Calculated properties

[hybrid DFT (HSE06)] SrGa2O(BO3)2 (space group R32, No. 155): computed energy band gap = 5.71 eV
[r2SCAN+U] Sr3TiNb2O9 (space group P-3m1, No. 164): magnetization = 0.012 T, spin polarization at the Fermi level = 2 %
[DFT (r2SCAN)] LaCuGe2 (space group Cmcm, No. 63): Cu quadrupolar coupling constant CQ (absolute value) = 0.819 MHz, position of the highest-frequency peak in the copper NQR spectrum = 0.470 MHz
[DFT (r2SCAN)] YPtSi (space group I41md, No. 109): Y 4d electron count per atom (filled states) = 1.9, normalized first moment of the occupied Y 4d projected density of states about EF = -2.70 eV, Pt 5d electron count per atom (filled states) = 9.0, normalized first moment of the occupied Pt 5d projected density of states about EF = -4.04 eV, Si 3p electron count per atom (filled states) = 3.1, normalized first moment of the occupied Si 3p projected density of states about EF = -3.19 eV
[r2SCAN+rVV10] TlAtCl4 (space group Fddd, No. 70): ⟨V_Bader⟩(Tl) = 32.1 Å^3, ⟨V_Bader⟩(At) = 27.9 Å^3, ⟨V_Bader⟩(Cl) = 31.7 Å^3
[DFT (r2SCAN)] CsLiSO4 (space group P21/c, No. 14): me* at 9° from a = 0.52 m_0, electron mass 9° off the ab-plane normal = 0.53 m_0, conduction-band effective mass along b = 0.58 m_0
[hybrid DFT (HSE06)] BaGaSbS4 (space group P21/m, No. 11): computed min. direct gap = 3.10 eV, computed electronic band gap Eg with SOC included = 3.03 eV, computed spin-orbit-corrected direct band-gap energy = 3.06 eV
[DFT (r2SCAN)] Ca3Sc2NpN6 (space group C2/m): shortest Np–N distance = 2.18 angstrom, shortest Sc–N distance = 2.29 angstrom, shortest Ca–N distance = 2.47 angstrom
[r2SCAN+rVV10] C7H5CuN3O2 (space group Pnma, No. 62): Cu 3d electron count per atom (filled states) = 9.3, normalized first moment of the occupied Cu 3d projected density of states about the VBM = -2.37 eV, C 2p electron count per atom (filled states) = 2.7, normalized first moment of the occupied C 2p projected density of states about the VBM = -4.89 eV, O 2p electron count per atom (filled states) = 4.8, normalized first moment of the occupied O 2p projected density of states about the VBM = -4.22 eV
[DFT (r2SCAN)] YRh3SiB (space group P-6m2): g(EF) = 0.29 per eV per atom
[DFT (r2SCAN)] Na2MgGeS4 (space group I-4, No. 82): electron density-of-states effective mass = 1.2 m_0, CB effective density of states at 300 K = 3.3e+19 per cm³, energy separation to the next conduction band = 1.08 eV, hole effective mass mh* = 2.0 m_0, hole DOS mass mdh = 2.1 m_0, Nv at 300 K = 7.6e+19 per cm³
[r2SCAN+U] NiV3(PO4)4 (space group Pm): elastic constant C11 = 139 GPa, elastic constant C12 = 10.7 GPa, elastic constant C13 = 59.1 GPa, elastic constant C22 = 165 GPa, elastic constant C23 = 3.5 GPa, elastic constant C33 = 168 GPa